Calculated properties

Calculations on the reaction Al(CH3CH(CH2)CH3)2(acac)* → Al(CH3CH(CH2)CH3)(acac)* + CH3CH(CH2)CH3* on Al/Cu-terminated θ-CuAl2(101) (acac: acetylacetonate) with harmonic transition-state theory on r²SCAN+rVV10//rev-vdW-DF2 (remark: the same calculation in rev-vdW-DF2 missed its lab check on barriers) yield a log10 of the forward rate constant in s⁻¹ (200 °C) of 9.4, a log10 of the forward rate constant in s⁻¹ (300 °C) of 10.0, a log10 of the forward rate constant in s⁻¹ (400 °C) of 10.4, a log10 of the backward rate constant in s⁻¹ (300 °C, per site at unit coverages) of 1.5 and a log10 of the reaction probability per collision from the gas (300 °C) of -0.1. With HISS + one-dimensional multiphonon theory with HSE06 coupling, we obtain for Pt replacing Zr (PtZr) in monoclinic zirconia [P2₁/c] (total magnetization (μB): 0 for q = 0, 1 for q = -1) (remark: one charge is never the lowest (negative U); from an extrapolated curve; depends on where the coupling is taken; such values missed their lab check badly, and real capture can be far faster) a direct multiphonon capture cross-section at 300 K (electron capture at charge 0) of 1.1e-15 cm². With r²SCAN+rVV10, we obtain for clean monoclinic HfO₂(-111) substrate after SiI₄ adsorption (coverage 0.76 per nm², reacted: split into SiI3 (on Hf and O) and I (on Hf), 1 I-Si bond opened) (remark: not checked against measurements; other products may be lower) a reactive adsorption energy from the gas (negative if exothermic) of -3.31 eV. Calculations on interstitial H in h-BN [P63/mmc] (net spin 0 μB at charge +1 and 1 μB at charge 0) with DD-r²SCAN (remark: one charge is never the lowest (negative U); such values missed their lab check) yield an emission width at 0 K (hole capture at charge 0) of 0.53 eV. Calculations on Al on Si's site next to Si on N's site in β-Si3N4 [P63/m] (in its lowest form at each charge) with r2SCAN (remark: not checked against measurements) yield a relaxation volume (charge +2, Fermi level at the valence band top) of 9.7 Å³, a relaxation volume (charge +2, Fermi level at the conduction band bottom) of 14.4 Å³, a slope of the formation energy with tensile biaxial strain in the (001) plane (charge +2, Fermi level at the valence band top) of -375 meV/%, a slope of the formation energy with tensile strain under uniaxial stress along [100] (charge +2, Fermi level at the valence band top, minimum over orientations) of -255 meV/% and a slope of the formation energy with tensile strain under uniaxial stress along [100] (charge +2, Fermi level at the valence band top, maximum over orientations) of 85 meV/%. With r2SCAN, we obtain for Ti on Pt's site in PtAl2 [Fm-3m] (remark: not checked against measurements) a solution energy (against bulk Ti and bulk Pt) of 4.60 eV. Calculations on a single H trapped at an O vacancy in amorphous In–Si–O with an In:Si cation ratio of 14:1 (electron chemical potential at the CBM, 9 sampled sites that can bind excess electrons) with HSE06 (remark: a learned potential made the glass; not checked against measurements) yield a share of sites whose stable charge is +1 of 100 %. With binary-encounter-Bethe (BEB) theory on G0W0 levels//ωB97X-D3(BJ), we obtain for gaseous SiMeF (name: fluoro(methyl)silicon) (remark: not checked against measurements) an electron-impact ionization rate coefficient (Maxwellian electrons, kT = 2 eV) of 2.5e-16 m³/s, an electron-impact ionization rate coefficient (Maxwellian electrons, kT = 3 eV) of 1.8e-15 m³/s, an electron-impact ionization rate coefficient (Maxwellian electrons, kT = 5 eV) of 1e-14 m³/s and an electron-impact ionization rate coefficient (Maxwellian electrons, kT = 10 eV) of 5.2e-14 m³/s.